Calculated properties

Formula	Symmetry	Case	Functional	Remark	Result	expt.
trigonal Na2PdC2 (sodium palladium carbide)	P-3m1	at 2.5 GPa	rSCAN	-	mean electron mass 0.22 electron masses	-
tetragonal ZrO2 (zirconium oxide)	P4_2/nmc	-	BLYP	-	theoretical band gap 4.1 eV	band gap 5.8 eV (tetragonal)
trigonal ordered W0.5Mo0.5Se0.75Te1.25	P3m1	+2.25% shear strain between [1-100] and [0001]	rev-vdW-DF2	-	mean distance to the nearest neighbour 2.643 Å; shortest distance from Te to its first shell of neighbours 2.719 Å; longest distance from Te to its first shell of neighbours 2.733 Å	-
orthorhombic IrNi3Si8 (iridium nickel silicide)	Cmmm	-	GFN1-xTB (tight binding)	-	volume 15 Å³ per atom	-
trigonal Cd3BeSe3Te	P3m1	-	PET-OMAD-S (machine-learned potential)	-	volume 27 Å³ per atom	-
trigonal SrBa2F6 (strontium barium fluoride)	P-3m1	-	DFT-PBEsol	-	bulk modulus 64 GPa	-
NaAgO	P-42m	-	DFT-PBE	-	theoretical band gap 0.7 eV	-
PtSSe	-	2D sheet, +0.8% biaxial strain in its plane	rev-vdW-DF2	-	lowest optical phonon at the zone centre (negative if imaginary) 201.6 cm⁻¹	-
rhombohedral AgFeC2O6	R-3	-2% uniaxial strain along [0001]	PBE0	not the ground state	largest spin moment on one atom 4.121 μB	-
TiO2(B)	C2/m	at 6 GPa	DFT-PBE	-	longest distance from O to its first shell of neighbours 2.131 Å; change in volume -3.095 %	-
rhombohedral SrTi2HfO6 (strontium titanium hafnium oxide)	R32	-	MACE-MPA-0 (machine-learned potential)	-	volume 12 Å³ per atom	-
GaB3N2As2	Pmm2	-	DFT (LDA)	-	volume 13 Å³ per atom	-